Simulation summary

| Crystal | System | Theory | Remark | Migration barrier of the pair of substitutional Ti and a vacancy on Ru sites (along [2-1-10]) [eV] | Migration barrier of the pair of substitutional Ti and a vacancy on Ru sites (along [01-10]) [eV] | Migration barrier of the Ti interstitial or interstitialcy (along [2-1-10]) [eV] | Migration barrier of the Ti interstitial or interstitialcy (along [01-10]) [eV] |
|---|---|---|---|---|---|---|---|
| Ti diffusion along the coincidence interface of Ru(0001) with Al-terminated α-Al2O3(0001) | matched at 3:1 surface cells, rotated by 30°, Al2O3 strained by -1.6% and -1.6% | PBEsol | the same calculation in r2SCAN missed its lab check; an idealized interface; the cell's two interfaces act on each other across the thin layer | 2.15 | 2.15 | 1.35 | 1.35 |